N-doped Σ5 (310)[001] symmetric tilt grain boundary in fcc Cu, number of solute atoms per unit GB area = 1.24 nm⁻² by RPBE (remark: the same calculation in r2SCAN missed its lab check) => solute segregation energy from its most stable site in bulk Cu to the most favourable segregation site (negative for exothermic segregation) -0.70 eV